DFT results

Within PBE, orthorhombic Si3GeO8 (Pmm2, orthorhombic) (in the unit cell of SnSi3O8) is found to have a mean nearest-neighbour (NN) spacing of 1.830 Å and a mean Ge-site bond distance (CN = 6) of 1.928 Å.
Within PBE, rhombohedral Li2TaNbO6 (R-3, rhombohedral) is found to have a hole conductivity effective mass (directional harmonic mean) of 1.794 mₑ.
Within SevenNet-0 (machine-learned potential), rhombohedral NaLiNb2O6 (R3, rhombohedral) (uniaxial [0001] strain of -3%) is found to have an elastic strain energy of 4.943 meV per atom and a σ (uniaxial, tension positive) of -4.375 GPa.
ScGaN2 (C2/m) was studied in PBE, where its cell volume per atom equals 10.7 Å3/atom.
Within MACE-MPA-0 (machine-learned potential), cubic Hf3VN4 (Pm-3m, cubic) is found to have a Voigt–Reuss–Hill shear modulus of 132.2 GPa, a Young's modulus (Voigt–Reuss–Hill average) of 340.5 GPa, an elastic tensor component C11 of 474.5 GPa, an elastic tensor component C12 of 165.1 GPa, an elastic tensor component C44 of 119.0 GPa and a Poisson's ratio (Voigt–Reuss–Hill average) of 0.288.
orthorhombic YSc2N3 (Cmcm, orthorhombic) was studied in PBE, where its theoretical band gap Eg equals 0.55 eV.
La4LuSc3O12 (P-1) (+4.5% shear strain between [010] and [100]) was studied in PET-MAD-S 1.6+D3(BJ) (machine-learned potential), where its elastic strain energy equals 6.892 meV per atom and its shear stress equals 3.593 GPa.
Co3Cu (P-3m1) was studied in SCAN, where its magnetic moment per atom equals 1.31 Bohr magnetons per atom.
hexagonal TiCu (P6_3/mmc, hexagonal) was studied in PBEsol, where its density of states within about 0.2 eV of the Fermi energy equals 1.596 states/eV per atom, its average band velocity magnitude at EF equals 1.598 10⁵ m/s, its spin polarization near the Fermi level equals -32.20 %, its elastic tensor component C11 equals 120.2 GPa, its elastic tensor component C12 equals 132.2 GPa and its elastic tensor component C13 equals 102.5 GPa.
Within PBEsol, hexagonal Hf5ZrN6 (P-62m, hexagonal) (uniaxial ε_[0001] = +2.25%, ε⊥ = 0) is found to have a theoretical band gap Eg of 0.00 eV.
Pd2Ag3 (P4/mmm) was studied in EAM (force field) (remark: without LO-TO splitting), where its top zone-centre optical mode equals 178 cm-1.
Within r2SCAN, monoclinic LiZr2S4 (C2/m, monoclinic) ((100)-plane biaxial strain: -3.6%) is found to have a density of states within about 0.2 eV of the Fermi energy of 0.281 states/eV per atom, an elastic strain energy of 30.39 meV per atom and an avg. in-plane stress (+ = tension) of -6.939 GPa.
Within SevenNet-l3i5 (machine-learned potential), Sc2TiAlO6 (Fm-3m) (remark: without LO-TO splitting) is found to have a top zone-centre optical mode of 885 cm-1.
cubic RuSi (Fm-3m, cubic) was studied in AM05, where its cell volume per atom equals 14.1 Å3/atom.
Li2CdTa2O7 (I4/mmm) was studied in MACE-MPA-0 (machine-learned potential), where its elastic tensor component C44 equals 57.29 GPa, its Poisson's ratio (Voigt–Reuss–Hill average) equals 0.265, its polycrystalline longitudinal sound velocity equals 5.494 km s⁻¹, its polycrystalline transverse sound velocity equals 3.106 km s⁻¹ and its elastic Debye temperature θD equals 446.9 K.
tetragonal La2Sb (I4/mmm, tetragonal) was studied in PBE, where its lattice parameter along the a axis equals 4.658 Å, its cell length c equals 18.22 Å, its density equals 6.713 g cm⁻³ and its mean nearest-neighbour (NN) spacing equals 3.324 Å. As measured, La2Sb (I4/mmm) has a = 4.626, c = 18.06 Å (powder, 298 K, X-ray diffraction) and a density of 6.87 g/cm³ (298 K, X-ray density).